Relaxed structures from a DFT study of the step C5H5* → C5H4* + H* (earlier: Cp is adsorbed alone) on bare Ru(0001)

They can include metastable forms, forms that only their symmetry keeps from distorting, and reference structures, such as a clean host or a free molecule. Many lattices were held, and may come from another functional. Learned potentials proposed many of the starting structures, and made any amorphous part.

A slab (5 C, 5 H and 64 Ru atoms), relaxed in r2SCAN+rVV10 with the first 32 atoms held:
74
Lattice="10.788 0 0 -5.394 9.3427 0 0 0 19" pbc="T T F"
Ru 0 1.557 4.75
Ru 2.697 1.557 4.75
Ru 5.394 1.557 4.75
Ru 8.091 1.557 4.75
Ru -1.348 3.893 4.75
Ru 1.349 3.893 4.75
Ru 4.046 3.893 4.75
Ru 6.743 3.893 4.75
Ru -2.697 6.229 4.75
Ru 0 6.229 4.75
Ru 2.697 6.229 4.75
Ru 5.394 6.229 4.75
Ru -4.045 8.564 4.75
Ru -1.348 8.564 4.75
Ru 1.349 8.564 4.75
Ru 4.046 8.564 4.75
Ru 1.349 0.779 6.876
Ru 4.045 0.779 6.876
Ru 6.743 0.779 6.876
Ru 9.44 0.779 6.876
Ru 0 3.114 6.876
Ru 2.697 3.114 6.876
Ru 5.394 3.114 6.876
Ru 8.091 3.114 6.876
Ru -1.348 5.45 6.876
Ru 1.349 5.45 6.876
Ru 4.046 5.45 6.876
Ru 6.743 5.45 6.876
Ru -2.697 7.786 6.876
Ru 0 7.786 6.876
Ru 2.697 7.786 6.876
Ru 5.394 7.786 6.876
Ru 2.703 1.549 8.997
Ru 0.006 1.555 9.006
Ru 5.401 1.554 8.998
Ru 8.1 1.552 8.997
Ru -1.339 3.888 9.004
Ru 1.355 3.887 8.991
Ru 4.061 3.884 8.97
Ru 6.748 3.888 8.998
Ru -2.69 6.22 9.006
Ru 0.005 6.225 9.002
Ru 2.705 6.226 8.991
Ru 5.404 6.227 8.997
Ru -4.044 8.563 9.009
Ru -1.337 8.563 9.006
Ru 1.357 8.558 9.004
Ru 4.05 8.56 9.006
Ru 1.342 0.755 11.044
Ru 4.059 0.751 11.043
Ru -0.023 3.099 11.046
Ru 5.43 3.094 11.046
Ru -1.376 5.455 11.042
Ru 6.773 5.452 11.043
Ru -2.696 7.785 11.048
Ru -0.019 7.807 11.041
Ru 2.698 7.813 11.046
Ru 5.412 7.803 11.044
Ru 6.739 0.786 11.05
Ru 9.438 0.779 11.052
Ru 2.693 3.105 11.078
Ru 8.083 3.114 11.05
Ru 1.329 5.461 11.137
Ru 4.051 5.457 11.078
C 2.387 3.484 13.201
C 3.698 4.093 13.167
C 1.413 4.587 13.243
C 3.569 5.533 13.202
C 2.127 5.824 13.244
H 4.604 3.57 13.464
H 0.409 4.47 13.636
H 1.726 6.752 13.636
H 2.205 2.531 13.686
H 4.304 6.167 13.686

A slab (5 C, 5 H and 64 Ru atoms), relaxed in rev-vdW-DF2 with the first 32 atoms held:
74
Lattice="10.788 0 0 -5.394 9.3427 0 0 0 19" pbc="T T F"
Ru 0 1.557 4.75
Ru 2.697 1.557 4.75
Ru 5.394 1.557 4.75
Ru 8.091 1.557 4.75
Ru -1.348 3.893 4.75
Ru 1.349 3.893 4.75
Ru 4.046 3.893 4.75
Ru 6.743 3.893 4.75
Ru -2.697 6.229 4.75
Ru 0 6.229 4.75
Ru 2.697 6.229 4.75
Ru 5.394 6.229 4.75
Ru -4.045 8.564 4.75
Ru -1.348 8.564 4.75
Ru 1.349 8.564 4.75
Ru 4.046 8.564 4.75
Ru 1.349 0.779 6.876
Ru 4.045 0.779 6.876
Ru 6.743 0.779 6.876
Ru 9.44 0.779 6.876
Ru 0 3.114 6.876
Ru 2.697 3.114 6.876
Ru 5.394 3.114 6.876
Ru 8.091 3.114 6.876
Ru -1.348 5.45 6.876
Ru 1.349 5.45 6.876
Ru 4.046 5.45 6.876
Ru 6.743 5.45 6.876
Ru -2.697 7.786 6.876
Ru 0 7.786 6.876
Ru 2.697 7.786 6.876
Ru 5.394 7.786 6.876
Ru 0.004 1.557 9.01
Ru 2.701 1.55 9.002
Ru 5.399 1.556 9.004
Ru 8.098 1.553 9.004
Ru -1.34 3.89 9.009
Ru 1.353 3.888 8.997
Ru 4.059 3.885 8.976
Ru 6.746 3.889 9.004
Ru -2.692 6.22 9.012
Ru 0.004 6.226 9.007
Ru 2.703 6.227 8.997
Ru 5.402 6.228 9.002
Ru -4.045 8.564 9.014
Ru -1.339 8.564 9.012
Ru 1.355 8.559 9.009
Ru 4.048 8.56 9.01
Ru 1.341 0.758 11.06
Ru 4.057 0.755 11.059
Ru 6.738 0.786 11.067
Ru 9.437 0.78 11.068
Ru -0.025 3.099 11.062
Ru 2.693 3.105 11.092
Ru 5.428 3.094 11.064
Ru 8.083 3.115 11.067
Ru -1.375 5.456 11.058
Ru 4.052 5.458 11.092
Ru 6.769 5.452 11.059
Ru -2.698 7.786 11.064
Ru -0.018 7.805 11.058
Ru 2.698 7.815 11.062
Ru 5.409 7.802 11.06
Ru 1.329 5.461 11.151
C 2.39 3.479 13.218
C 3.706 4.089 13.185
C 3.576 5.534 13.219
C 1.412 4.584 13.258
C 2.129 5.827 13.259
H 4.618 3.563 13.49
H 2.206 2.518 13.707
H 0.402 4.466 13.66
H 4.315 6.174 13.708
H 1.726 6.761 13.66

A slab (5 C, 5 H and 64 Ru atoms), relaxed in PBEsol with the first 32 atoms held:
74
Lattice="10.788 0 0 -5.394 9.3427 0 0 0 19" pbc="T T F"
Ru 0 1.557 4.75
Ru 2.697 1.557 4.75
Ru 5.394 1.557 4.75
Ru 8.091 1.557 4.75
Ru -1.348 3.893 4.75
Ru 1.349 3.893 4.75
Ru 4.046 3.893 4.75
Ru 6.743 3.893 4.75
Ru -2.697 6.229 4.75
Ru 0 6.229 4.75
Ru 2.697 6.229 4.75
Ru 5.394 6.229 4.75
Ru -4.045 8.564 4.75
Ru -1.348 8.564 4.75
Ru 1.349 8.564 4.75
Ru 4.046 8.564 4.75
Ru 1.349 0.779 6.876
Ru 4.045 0.779 6.876
Ru 6.743 0.779 6.876
Ru 9.44 0.779 6.876
Ru 0 3.114 6.876
Ru 2.697 3.114 6.876
Ru 5.394 3.114 6.876
Ru 8.091 3.114 6.876
Ru -1.348 5.45 6.876
Ru 1.349 5.45 6.876
Ru 4.046 5.45 6.876
Ru 6.743 5.45 6.876
Ru -2.697 7.786 6.876
Ru 0 7.786 6.876
Ru 2.697 7.786 6.876
Ru 5.394 7.786 6.876
Ru 2.702 1.548 8.977
Ru 0.005 1.557 8.986
Ru 5.4 1.556 8.98
Ru 8.099 1.553 8.979
Ru -1.339 3.889 8.985
Ru 1.352 3.887 8.972
Ru 4.062 3.883 8.951
Ru 6.746 3.888 8.98
Ru -2.691 6.22 8.986
Ru 0.004 6.226 8.984
Ru 2.704 6.228 8.972
Ru 5.404 6.228 8.977
Ru -4.045 8.564 8.988
Ru -1.338 8.563 8.986
Ru 1.357 8.558 8.985
Ru 4.048 8.56 8.986
Ru 1.341 0.757 11.008
Ru 4.06 0.75 11.008
Ru 6.738 0.787 11.014
Ru 9.437 0.78 11.015
Ru -0.024 3.1 11.015
Ru 2.691 3.104 11.036
Ru 5.428 3.095 11.02
Ru 8.082 3.114 11.014
Ru -1.377 5.455 11.007
Ru 4.052 5.46 11.036
Ru 6.774 5.452 11.008
Ru -2.697 7.786 11.009
Ru -0.019 7.807 11.007
Ru 2.697 7.814 11.015
Ru 5.409 7.803 11.008
Ru 1.332 5.459 11.098
C 2.398 3.473 13.127
C 3.717 4.083 13.062
C 3.586 5.53 13.127
C 1.423 4.577 13.168
C 2.141 5.822 13.168
H 4.629 3.556 13.382
H 2.226 2.522 13.643
H 0.419 4.461 13.59
H 4.322 6.155 13.643
H 1.74 6.749 13.59

A slab (5 C, 5 H and 64 Ru atoms), relaxed in r2SCAN+rVV10 with the first 32 atoms held:
74
Lattice="10.788 0 0 -5.394 9.3427 0 0 0 19" pbc="T T F"
Ru 0 1.557 4.75
Ru 2.697 1.557 4.75
Ru 5.394 1.557 4.75
Ru 8.091 1.557 4.75
Ru -1.348 3.893 4.75
Ru 1.348 3.893 4.75
Ru 4.045 3.893 4.75
Ru 6.743 3.893 4.75
Ru -2.697 6.228 4.75
Ru 0 6.228 4.75
Ru 2.697 6.228 4.75
Ru 5.394 6.228 4.75
Ru -4.045 8.564 4.75
Ru -1.348 8.564 4.75
Ru 1.348 8.564 4.75
Ru 4.045 8.564 4.75
Ru 1.348 0.779 6.876
Ru 4.045 0.779 6.876
Ru 6.743 0.779 6.876
Ru 9.44 0.779 6.876
Ru 0 3.114 6.876
Ru 2.697 3.114 6.876
Ru 5.394 3.114 6.876
Ru 8.091 3.114 6.876
Ru -1.348 5.45 6.876
Ru 1.348 5.45 6.876
Ru 4.045 5.45 6.876
Ru 6.743 5.45 6.876
Ru -2.697 7.786 6.876
Ru 0 7.786 6.876
Ru 2.697 7.786 6.876
Ru 5.394 7.786 6.876
Ru 0.007 1.548 9.007
Ru 5.4 1.548 9.005
Ru 8.099 1.547 9.004
Ru 2.704 1.567 9.019
Ru -1.34 3.884 8.999
Ru 1.352 3.867 8.988
Ru 4.056 3.869 8.988
Ru 6.749 3.886 8.997
Ru -2.689 6.216 9.004
Ru 0.002 6.238 8.989
Ru 2.702 6.25 8.951
Ru 5.408 6.237 8.986
Ru -4.028 8.566 9.006
Ru -1.349 8.564 9.007
Ru 1.371 8.564 9.007
Ru 4.038 8.566 9.005
Ru 4.053 0.764 11.049
Ru -0.028 3.079 11.041
Ru 5.431 3.078 11.04
Ru 1.333 5.436 10.994
Ru 4.07 5.44 10.992
Ru -1.37 5.451 11.034
Ru 6.77 5.452 11.033
Ru -2.694 7.77 11.048
Ru -0.037 7.81 11.042
Ru 5.44 7.809 11.038
Ru 1.349 0.764 11.052
Ru 6.739 0.776 11.077
Ru 9.454 0.778 11.078
Ru 8.09 3.123 11.053
Ru 2.701 3.14 11.179
Ru 2.702 7.753 11.253
H 2.696 9.318 12.191
C 2.706 6.261 12.752
C 1.531 5.432 13.093
C 3.88 5.431 13.091
C 1.999 4.068 13.352
C 3.411 4.068 13.352
H 0.629 5.833 13.543
H 4.784 5.831 13.539
H 1.391 3.287 13.795
H 4.02 3.286 13.792

A slab (5 C, 5 H and 64 Ru atoms), relaxed in rev-vdW-DF2 with the first 32 atoms held:
74
Lattice="10.788 0 0 -5.394 9.3427 0 0 0 19" pbc="T T F"
Ru 0 1.557 4.75
Ru 2.697 1.557 4.75
Ru 5.394 1.557 4.75
Ru 8.091 1.557 4.75
Ru -1.348 3.893 4.75
Ru 1.348 3.893 4.75
Ru 4.045 3.893 4.75
Ru 6.743 3.893 4.75
Ru -2.697 6.228 4.75
Ru 0 6.228 4.75
Ru 2.697 6.228 4.75
Ru 5.394 6.228 4.75
Ru -4.045 8.564 4.75
Ru -1.348 8.564 4.75
Ru 1.348 8.564 4.75
Ru 4.045 8.564 4.75
Ru 1.348 0.779 6.876
Ru 4.045 0.779 6.876
Ru 6.743 0.779 6.876
Ru 9.44 0.779 6.876
Ru 0 3.114 6.876
Ru 2.697 3.114 6.876
Ru 5.394 3.114 6.876
Ru 8.091 3.114 6.876
Ru -1.348 5.45 6.876
Ru 1.348 5.45 6.876
Ru 4.045 5.45 6.876
Ru 6.743 5.45 6.876
Ru -2.697 7.786 6.876
Ru 0 7.786 6.876
Ru 2.697 7.786 6.876
Ru 5.394 7.786 6.876
Ru 0.007 1.549 9.013
Ru 8.098 1.547 9.009
Ru 2.703 1.567 9.024
Ru 5.399 1.55 9.009
Ru -1.341 3.885 9.004
Ru 1.351 3.868 8.993
Ru 4.055 3.87 8.995
Ru 6.747 3.886 9.003
Ru -2.691 6.217 9.01
Ru 0 6.239 8.994
Ru 2.702 6.25 8.959
Ru 5.406 6.237 8.992
Ru -4.032 8.566 9.012
Ru -1.348 8.565 9.013
Ru 1.368 8.564 9.013
Ru 4.039 8.565 9.011
Ru 1.33 5.436 11.008
Ru 4.071 5.441 11.008
Ru 1.35 0.766 11.069
Ru 4.051 0.766 11.065
Ru 6.738 0.777 11.091
Ru 9.453 0.778 11.093
Ru -0.029 3.08 11.057
Ru 5.432 3.079 11.058
Ru 8.09 3.122 11.069
Ru -1.369 5.449 11.05
Ru 6.768 5.451 11.05
Ru -2.695 7.772 11.064
Ru -0.035 7.808 11.058
Ru 5.436 7.806 11.055
Ru 2.7 3.14 11.198
Ru 2.7 7.75 11.264
H 2.694 9.322 12.223
C 2.703 6.258 12.768
C 1.524 5.427 13.11
C 3.881 5.428 13.11
C 1.993 4.056 13.36
C 3.413 4.056 13.361
H 0.617 5.831 13.569
H 4.788 5.832 13.569
H 1.382 3.273 13.815
H 4.025 3.274 13.814

A slab (5 C, 5 H and 64 Ru atoms), relaxed in PBEsol with the first 32 atoms held:
74
Lattice="10.788 0 0 -5.394 9.3427 0 0 0 19" pbc="T T F"
Ru 0 1.557 4.75
Ru 2.697 1.557 4.75
Ru 5.394 1.557 4.75
Ru 8.091 1.557 4.75
Ru -1.348 3.893 4.75
Ru 1.348 3.893 4.75
Ru 4.045 3.893 4.75
Ru 6.743 3.893 4.75
Ru -2.697 6.228 4.75
Ru 0 6.228 4.75
Ru 2.697 6.228 4.75
Ru 5.394 6.228 4.75
Ru -4.045 8.564 4.75
Ru -1.348 8.564 4.75
Ru 1.348 8.564 4.75
Ru 4.045 8.564 4.75
Ru 1.348 0.779 6.876
Ru 4.045 0.779 6.876
Ru 6.743 0.779 6.876
Ru 9.44 0.779 6.876
Ru 0 3.114 6.876
Ru 2.697 3.114 6.876
Ru 5.394 3.114 6.876
Ru 8.091 3.114 6.876
Ru -1.348 5.45 6.876
Ru 1.348 5.45 6.876
Ru 4.045 5.45 6.876
Ru 6.743 5.45 6.876
Ru -2.697 7.786 6.876
Ru 0 7.786 6.876
Ru 2.697 7.786 6.876
Ru 5.394 7.786 6.876
Ru 2.702 6.25 8.934
Ru 0.007 1.548 8.987
Ru 5.4 1.548 8.984
Ru 8.098 1.546 8.985
Ru 2.704 1.567 8.999
Ru -1.34 3.884 8.979
Ru 1.35 3.866 8.969
Ru 4.056 3.869 8.97
Ru 6.748 3.886 8.979
Ru -2.69 6.216 8.984
Ru 0 6.238 8.971
Ru 5.409 6.237 8.968
Ru -4.029 8.565 8.985
Ru -1.348 8.565 8.986
Ru 1.369 8.563 8.989
Ru 4.04 8.565 8.987
Ru 1.348 0.763 11.016
Ru 4.053 0.763 11.013
Ru 6.739 0.776 11.041
Ru 9.451 0.777 11.042
Ru -0.029 3.078 11.009
Ru 5.432 3.077 11.008
Ru 8.089 3.121 11.016
Ru -1.371 5.45 11
Ru 1.329 5.435 10.962
Ru 4.072 5.439 10.961
Ru 6.77 5.452 10.999
Ru -2.694 7.771 11.009
Ru -0.04 7.81 11.008
Ru 5.441 7.81 11.005
Ru 2.7 3.145 11.145
Ru 2.701 7.75 11.196
H 2.692 9.321 12.14
C 2.704 6.253 12.674
C 1.524 5.428 13.031
C 3.881 5.425 13.032
C 1.99 4.049 13.244
C 3.414 4.048 13.245
H 0.635 5.835 13.525
H 4.773 5.829 13.524
H 1.384 3.27 13.716
H 4.019 3.267 13.715
